Calculated properties

Q: What does GGA-PBEsol give for FeCo$_2$ [C2/m, #12] (-0.75% uniaxial strain along [001])?
A: The cell volume per atom is 11 A^3/atom.

Task: estimate the LDA result for CsCl-type cobalt monosilicide [Pm$\bar{3}$m, #221].
Answer: cell volume per atom 10 A^3/atom

Task: estimate the PET-MAD-S 1.6 (machine-learned potential) result for ordered Cd$_{0.5}$Zn$_{0.5}$O [P$\bar{4}$m2, #115] (+1% biaxial strain in the (100) plane).
Answer: cell volume per atom 14 A^3/atom

Task: estimate the GGA-PBEsol result for ordered Sr$_{0.5}$Ca$_{0.5}$Mg$_2$ [P6$_3$mc, #186] (-1.5% biaxial strain in the (0001) plane).
Answer: cell volume per atom 28 A^3/atom